First-principles data

We ran PET-OMAD-S (machine-learned potential) on WMoN2 (P3m1) and found that its shear modulus (Hill average) is 205.8 GPa, its Young's modulus (Hill average) is 518.4 GPa, its highest zone-centre vibration of the computed cell is 632.0 cm⁻¹ and its energy relative to the P-6m2 order with 12% unlike pairs is -2.298 meV/atom.
We ran MEAM (force field) on tetrataenite (FeNi) and found that its shear modulus (Hill average) is 70.91 GPa, its Young's modulus (Hill average) is 188.0 GPa, its elastic constant C11 is 333.0 GPa, its elastic constant C12 is 90.92 GPa, its elastic constant C13 is 111.0 GPa and its elastic constant C33 is 325.6 GPa.
When TiWC (P3m1) is calculated with SevenNet-0 (machine-learned potential), the shear modulus (Hill average) is 94.07 GPa, the Young's modulus (Hill average) is 247.6 GPa, the elastic constant C11 is 376.2 GPa, the elastic constant C12 is 142.5 GPa, the elastic constant C13 is 146.9 GPa and the elastic constant C33 is 392.4 GPa.
When rocksalt GeSe is calculated with PET-OMAD-S (machine-learned potential), the shear modulus (Hill average) is 32.50 GPa, the Young's modulus (Hill average) is 84.51 GPa, the elastic constant C11 is 170.5 GPa, the elastic constant C12 is 20.53 GPa and the elastic constant C44 is 17.10 GPa.
When Au2BrF (I41md) is calculated with r2SCAN+D3(BJ)-ATM, the shear modulus (Hill average) is 5.28 GPa, the Young's modulus (Hill average) is 14.80 GPa, the elastic constant C11 is 33.04 GPa, the elastic constant C12 is 13.19 GPa and the elastic constant C13 is 24.27 GPa.
We ran GGA-PBE on A-type Y2O3 (P-3m1) and found that its shear modulus (Hill average) is 42.88 GPa, its Young's modulus (Hill average) is 116.7 GPa, its elastic constant C11 is 242.3 GPa, its elastic constant C12 is 137.6 GPa and its elastic constant C13 is 92.14 GPa. In experiments on Y2O3 (Ia-3), the shear modulus is 67 GPa and the Young's modulus is 169 GPa.
We ran GGA-PBEsol on PbCdTe2 (R-3m) and found that its shear modulus (Hill average) is 20.07 GPa, its Young's modulus (Hill average) is 53.09 GPa, its elastic constant C11 is 75.48 GPa, its elastic constant C12 is 35.29 GPa, its elastic constant C13 is 39.82 GPa and its elastic constant C33 is 68.86 GPa.
We ran EAM (force field) on W4CoNi (R-3m) (remark: doubtful: it relaxed to a cell whose proportions differ from the given one's by over 8%) and found that its shear modulus (Hill average) is 41.47 GPa, its Young's modulus (Hill average) is 116.5 GPa, its elastic constant C11 is 256.9 GPa, its elastic constant C12 is 174.8 GPa, its elastic constant C13 is 176.5 GPa and its elastic constant C33 is 256.8 GPa.